| Formula | Case | Theory | Remark | Result |
|---|---|---|---|---|
| gaseous GeCl2(OMe) | name: dichloro(methoxo)germanium | binary-encounter-Bethe (BEB) theory on Hartree-Fock orbitals with an ωB97M-V threshold | this method missed its lab check | maximum total ionisation cross section by electron impact 12.9 Å² |
| the gas-phase dissociative electron attachment e⁻ + Co(NH2)(iPr-amd) → Co(iPr-amd)⁻ + NH2 | iPr-amd: N,N'-diisopropylacetamidinato | B2GP-PLYP-D3(BJ)//ωB97X-D3(BJ) | not checked against measurements; a ground state's spin is unsure | thermochemical onset at 0 K 3.38 eV |